DFT-LDA predicts that KLaTe<sub>2</sub> (R-3m) has a calculated band gap of 1.24 eV. DFT-LDA gives ZrMo2N3 (P6322) (-1.2% biaxial strain in the (11-20) plane) a calculated band gap of 0.00 eV. GW (G0W0 from PBEsol) gives ε-FeSi (P213) (+0.8% uniaxial strain along [111]) (remark: doubtful: the gap is so narrow that the bands may be crossed or inverted) a calculated band gap of 0.14 eV. As measured, unstrained FeSi (cubic, P213) has a band gap of 0.06 eV (approximate, below 100 K; gap closes at higher temperature). GGA-PBEsol gives ferroelectric LiNbO<sub>3</sub> (R3c) a calculated band gap of 3.50 eV. As measured, it has an optical gap of 3.9 eV (single crystal, 298 K, approximate, absorption edge near 320 nm, undoped, unreduced). GGA-PBE predicts that AgCoCu<sub>2</sub> (P6/mmm) has a calculated band gap of 0.00 eV. HSE gives LiSeTeY (P3m1) a calculated band gap of 1.74 eV. DFT-LDA gives AuCu<sub>2</sub>Sn (Amm2) ((001) in-plane biaxial strain of +0.5%) a calculated band gap of 0.00 eV. PBE0 gives Ag2HfMoF12 (Cmmm) (-1% uniaxial strain along [010]) (remark: doubtful: the step to a band edge, which was taken from another method's bands, may not hold here) a calculated band gap of 1.42 eV. r²SCANh predicts that Al<sub>2</sub>Ga<sub>2</sub>LuO<sub>12</sub>Sc<sub>3</sub> (R3) (+2.4% [0001] uniaxial strain, lateral dimensions fixed) has a calculated band gap of 5.62 eV. rVV10 gives S<sub>4</sub>SnTi (P-6m2) (in the unit cell of WSnS<sub>4</sub>) a calculated band gap of 0.00 eV. r²SCAN+rVV10 gives Ni3PtSi4 (Pm) a calculated band gap of 0.00 eV. RPBE+D3 predicts that rutile GeO<sub>2</sub> ((100) in-plane biaxial strain of -1%) has a calculated band gap of 1.28 eV. As measured, unstrained GeO2 (rutile, P42/mnm) has a band gap of 4.68 eV.